At the r2SCAN+SOC level, rhombohedral Ag₂TiCl₆ in #148 (same cell size and shape as Ag₂ZrCl₆) shows a theoretical direct gap E_g,dir of 1.694 eV.